Crystal, Space group, System, Method, "Band gap of the bands used, in HSE06 [eV]"
chalcopyrite CuAlSe2, I-42d, "temperature: 600, bands: hse06, carriers: holes, doping: 19", r²SCAN's bands fitted to HSE06's (without spin-orbit coupling), 2.28